With RPBE, we obtain for Br1 N1 Pt2 (space group P-4m2) (on the lattice of Pt2NI) a calculated electronic band gap of 0.00 eV.